the reaction CH2C(O)CHC(CH2)O* + O* → CH2C(O)CHC(CH)O* + OH* on Rh(100) by r2SCAN+rVV10//rev-vdW-DF2 (remark: not checked against measurements) → reaction energy (each species adsorbed separately) 0.26 eV
clean GaSb(110), reaction Be (adatom) + Ga (top layer) → Be (top layer) + Ga (adatom) (incorporation of an adatom), 1.58 nm² cell by HSE06-D3(BJ)//r2SCAN+rVV10 (remark: not checked against measurements; includes a rearrangement of the surface) → incorporation energy (negative if favourable) -0.92 eV